compound	space group	functional	result
FeZnBaF₇	P2₁/c	hybrid DFT (HSE06)	max. abs. magnetic moment per Fe atom (within atomic spheres) 4.07 μB; max. abs. magnetic moment per F atom (within atomic spheres) 0.12 μB
Ni₂GdO₄	C2/c	hybrid DFT (HSE06)	max. abs. magnetic moment per Gd atom (within atomic spheres) 6.88 μB; max. abs. magnetic moment per Ni atom (within atomic spheres) 1.66 μB